Computed values

As measured, NbO2 (P42/mnm) has a density of 5.9 g/cm³ (rutile type) and a = 4.84 Å (rutile). rutile NbO2 was studied in GGA-PBE, where its density equals 5.779 g/cm³, its mean distance to the nearest neighbour equals 2.029 Å, its lattice constant a equals 4.960 Å, its lattice constant c equals 2.918 Å and its mean distance from the Nb site to its 6 nearest neighbours equals 2.061 Å. Within r²SCAN, Na4Ag2Co3O6 [C2/c] is found to have a largest spin moment on one atom of 2.560 μB.